DFT results

r2SCAN+rVV10 gives SrCdHf2N4 (R-3m) a density of 9.55 g/cm³, an energy above competing phases of 90 meV/atom and a cohesive energy of 5.83 eV/atom.

DFT-r2SCAN predicts that CaCuNiO4 (Pnma) has a density of 5.43 g/cm³, an energy above competing phases of 50 meV/atom, a cohesive energy of 4.71 eV/atom and a states at Fermi level of 0.30 per eV per atom.

optB86b-vdW gives LiThSb2 (I4/mmm) a density of 7.89 g/cm³, an energy above competing phases of 46 meV/atom and a states at Fermi level of 0.41 per eV per atom.

DFT-r2SCAN gives BiCd2AlCl4 (I4_1/amd) a density of 3.72 g/cm³, an energy above competing phases of 52 meV/atom and a cohesive energy of 2.76 eV/atom.